First-principles data

Within r²SCAN, La2CSe (space group R-3m, no. 166) is found to have a formation energy per atom of -1.23 eV/atom. Within r2SCAN+U, FeCrO4F (space group C2/c, no. 15) is found to have a formation energy per atom of -1.83 eV/atom. Within r2SCAN+rVV10, Nb3SiTe6 (space group Pnma) is found to have a formation energy per atom of -0.56 eV/atom. Within r²SCAN, ScFeP (space group Pnma, no. 62) is found to have a formation energy per atom of -1.07 eV/atom. Within r²SCAN, VMo2 (space group I4/mmm, no. 139) is found to have a formation energy per atom of -0.13 eV/atom. HgFeO3 (space group P21/m) was studied in r2SCAN+U+rVV10, where its formation energy per atom equals -0.86 eV/atom. Within r2SCAN+U, Ag3MnCl6 (space group P2_1/c, no. 14) is found to have a formation energy per atom of -0.89 eV/atom. La2MgCo2 (space group P4/mbm, no. 127) was studied in r²SCAN, where its formation energy per atom equals 0.04 eV/atom. Sr4Bi2N (space group Cmmm) was studied in r2SCAN+rVV10, where its formation energy per atom equals -0.99 eV/atom. Rb2HfS4 (space group Pbca) was studied in r2SCAN+rVV10, where its formation energy per atom equals -1.52 eV/atom. Within r²SCAN, TaVPd6 (space group P4/mmm, no. 123) is found to have a formation energy per atom of -0.38 eV/atom. Y5ZrZn4 (space group P4/mmm, no. 123) was studied in r²SCAN, where its formation energy per atom equals -0.27 eV/atom. Within r²SCAN, Ca3Ce2PaN6 (space group C2/m, no. 12) is found to have a formation energy per atom of -1.62 eV/atom. CoRhSn4 (space group C2/c, no. 15) was studied in r²SCAN, where its formation energy per atom equals -0.07 eV/atom. Within r²SCAN, Zr2FeP (space group P21/m) is found to have a formation energy per atom of -0.82 eV/atom. Within r²SCAN, Ca2Pd2In (space group C2/c, no. 15) is found to have a formation energy per atom of -0.77 eV/atom. La4ZnAl3 (space group P4/mmm, no. 123) was studied in r²SCAN, where its formation energy per atom equals -0.36 eV/atom. Mg2NbIr2 (space group Cmmm, no. 65) was studied in r²SCAN, where its formation energy per atom equals -0.44 eV/atom. Within r²SCAN, Fr2RbInF6 (space group Fm-3m, no. 225) is found to have a formation energy per atom of -2.97 eV/atom. Sc5ZrPd6 (space group Immm, no. 71) was studied in r²SCAN, where its formation energy per atom equals -0.85 eV/atom. Within r2SCAN+rVV10, C11H19Cl2NO3RuS2 (space group P-1) is found to have a formation energy per atom of -0.31 eV/atom. Within r2SCAN+rVV10, C22H32CoN2O10 (space group P1) is found to have a formation energy per atom of -0.40 eV/atom. Bi2NiInO6 (space group Pc, no. 7) was studied in r2SCAN+U, where its formation energy per atom equals -1.36 eV/atom. Within r²SCAN, LaYAu2 (space group P4/mmm, no. 123) is found to have a formation energy per atom of -0.85 eV/atom.